Calculated properties

rhombohedral AlAsGaP (#160), (10-11) facet | DFT (r2SCAN) (remark: may be polar) | surface formation energy: 1.10 J m-2
rhombohedral Y2Se3 (yttrium sesquiselenide) (#166), (0001) facet | r2SCAN+D4 | surface formation energy: 0.10 J m-2